## PrRu3B2 (P6/mmm)
r²SCAN results
interband part of Im ε(ω) at a photon energy of 3 eV: 16
interband part of Im ε(ω) at a photon energy of 5 eV: 6.6

## NbPd2Pt9 (P4/mmm)
r²SCAN results
interband part of Im ε(ω) at a photon energy of 0.5 eV: 164
interband part of Im ε(ω) at a photon energy of 0.75 eV: 98
interband part of Im ε(ω) at a photon energy of 1 eV: 69
interband part of Im ε(ω) at a photon energy of 1.25 eV: 51
interband part of Im ε(ω) at a photon energy of 1.5 eV: 43
interband part of Im ε(ω) at a photon energy of 2 eV: 27

## CaPt2Sn2 (#129)
r²SCAN results
interband part of Im ε(ω) at a photon energy of 3 eV: 5.5
interband part of Im ε(ω) at a photon energy of 5 eV: 6.6

## Al2Cu (#141)
r²SCAN results
interband part of Im ε(ω) at a photon energy of 0.5 eV: 53
interband part of Im ε(ω) at a photon energy of 0.75 eV: 43
interband part of Im ε(ω) at a photon energy of 1 eV: 65
interband part of Im ε(ω) at a photon energy of 1.25 eV: 58
interband part of Im ε(ω) at a photon energy of 1.5 eV: 39
interband part of Im ε(ω) at a photon energy of 2 eV: 32